{"compound": "(110)-oriented YRhSb surface", "space_group": "F-43m", "system": "4.6 Å film", "method": "AM05", "remark": "doubtful: it includes the strain energy of another functional's geometry", "surface energy per unit area [J/m2]": 1.16}
{"compound": "InSbCl6", "space_group": "P312", "system": "neutral He_i defect, 24-atom cell", "method": "r2SCAN+D4", "theoretical maximum bandgap in the neighbourhood of the Fermi energy [eV]": 3.100, "theoretical HOMO-LUMO energy gap ΔEHL [eV]": 3.100}
{"compound": "(001)-oriented TiMoSi surface", "space_group": "Pnma", "system": "12.0 Å film", "method": "vdW-DF2", "remark": "doubtful: it includes the strain energy of another functional's geometry", "surface energy per unit area [J/m2]": 2.04}
{"compound": "ZnPb3S4", "space_group": "Pm-3m", "method": "HSE06 hybrid DFT", "density of states within about 0.4 eV of the Fermi energy [states/eV per atom]": 0.101}
{"compound": "Sc3Al3N2O6", "space_group": "C2/m", "system": "Sn substituting for Sc (4-fold site), 1 in 6", "method": "TASK", "theoretical maximum bandgap in the neighbourhood of the Fermi energy [eV]": 0.888, "theoretical HOMO-LUMO energy gap ΔEHL [eV]": 0.393}
{"compound": "Ruddlesden–Popper Sr3Ti2O7", "space_group": "I4/mmm", "system": "H substituting for O (site 2 of 3), 1 in 14", "method": "r2SCAN meta-GGA", "unit cell dimension a [Å]": 3.926, "cell parameter along the c axis [Å]": 20.43, "mean separation between the doped site and its nearest neighbour (NN) [Å]": 2.232, "change in cell volume per atom [%]": 1.156}
{"compound": "VNiGe", "space_group": "P21/m", "method": "HSE06 hybrid DFT", "remark": "doubtful: it includes the strain energy of another functional's geometry", "formation enthalpy [eV atom⁻¹]": -0.37}
{"compound": "Ni6CuAl5", "space_group": "C2/m", "system": "Ga_Ni defect (next to 7 Al, 1 Cu and 6 Ni), 1 in 12", "method": "GGA-PBEsol", "remark": "doubtful", "substitutional energy [eV]": 1.19}
{"compound": "Ti2GaSi2", "space_group": "C2/m", "method": "GGA-PBEsol", "density of states within about 0.4 eV of the Fermi energy [states/eV per atom]": 0.529}
{"compound": "V7Al", "space_group": "R-3m", "system": "Ge_Al defect, 1 in 4", "method": "HSE06 hybrid DFT", "substitutional energy [eV]": -0.62}
{"compound": "Ca2Mg3Ga", "space_group": "R-3m", "method": "PET-OMat-S (machine-learned potential)", "shear modulus (VRH average) [GPa]": 14.76, "modulus of elasticity (Hill average) [GPa]": 38.17, "second-order elastic constant C11 [GPa]": 55.78, "second-order elastic constant C12 [GPa]": 27.78, "second-order elastic constant C13 [GPa]": 14.43, "second-order elastic constant C33 [GPa]": 53.26}
{"compound": "AgCu6", "space_group": "Immm", "method": "GGA-PBEsol", "theoretical Eg [eV]": 0.00}
{"compound": "GeNO2", "space_group": "Pm", "system": "P substituting for Ge (site 2 of 2), 1 in 8", "method": "rVV10", "unit cell dimension a [Å]": 4.948, "lattice constant b [Å]": 3.045, "cell parameter along the c axis [Å]": 8.127, "doped-site bond distance d_avg, averaged over the 4 nearest neighbours [Å]": 1.568, "change in cell volume per atom [%]": 1.286}
{"compound": "LaIrGe2Si", "space_group": "I4mm", "system": "neutral Ge_Si defect, 25-atom cell", "method": "HSE06 hybrid DFT", "density of states within about 0.4 eV of the Fermi energy [states/eV per atom]": 0.256}
{"compound": "MgLaCu2Al", "space_group": "I-4m2", "method": "r2SCAN meta-GGA", "density of states within about 0.4 eV of the Fermi energy [states/eV per atom]": 0.717}
{"compound": "(100)-oriented Rh2ZnIn2 surface", "space_group": "P4/mbm", "system": "6.5 Å film", "method": "r2SCAN+SOC", "electron work function [eV]": 4.27}